Simulation summary

gaseous SiMe3(OiPr), name: isopropoxytrimethylsilane
functional: binary-encounter-Bethe (BEB) theory on G0W0 levels//ωB97X-D3(BJ)
remark: not checked against measurements
electron-impact ionization rate coefficient (Maxwellian electrons, kT = 2 eV): 3.7e-16 m³/s
electron-impact ionization rate coefficient (Maxwellian electrons, kT = 3 eV): 3.6e-15 m³/s
electron-impact ionization rate coefficient (Maxwellian electrons, kT = 5 eV): 2.7e-14 m³/s
electron-impact ionization rate coefficient (Maxwellian electrons, kT = 10 eV): 1.5e-13 m³/s

gaseous AlMe3(SMe2), name: (dimethyl sulfide)trimethylaluminium
functional: binary-encounter-Bethe (BEB) theory on G0W0 levels//ωB97X-D3(BJ)
remark: not checked against measurements
electron-impact ionization rate coefficient (Maxwellian electrons, kT = 2 eV): 7.1e-16 m³/s
electron-impact ionization rate coefficient (Maxwellian electrons, kT = 3 eV): 5.6e-15 m³/s
electron-impact ionization rate coefficient (Maxwellian electrons, kT = 5 eV): 3.5e-14 m³/s
electron-impact ionization rate coefficient (Maxwellian electrons, kT = 10 eV): 1.8e-13 m³/s

gaseous SnFBr, name: bromofluorotin
functional: binary-encounter-Bethe (BEB) theory on G0W0 levels//ωB97X-D3(BJ)
remark: not checked against measurements
electron-impact ionization rate coefficient (Maxwellian electrons, kT = 2 eV): 3e-16 m³/s
electron-impact ionization rate coefficient (Maxwellian electrons, kT = 3 eV): 2.4e-15 m³/s
electron-impact ionization rate coefficient (Maxwellian electrons, kT = 5 eV): 1.5e-14 m³/s
electron-impact ionization rate coefficient (Maxwellian electrons, kT = 10 eV): 7.3e-14 m³/s

gaseous Sc(iPr)Cl2, name: dichloro(isopropyl)scandium
functional: binary-encounter-Bethe (BEB) theory on G0W0 levels//ωB97X-D3(BJ)
remark: not checked against measurements
electron-impact ionization rate coefficient (Maxwellian electrons, kT = 2 eV): 5.1e-16 m³/s
electron-impact ionization rate coefficient (Maxwellian electrons, kT = 3 eV): 4.3e-15 m³/s
electron-impact ionization rate coefficient (Maxwellian electrons, kT = 5 eV): 2.8e-14 m³/s
electron-impact ionization rate coefficient (Maxwellian electrons, kT = 10 eV): 1.4e-13 m³/s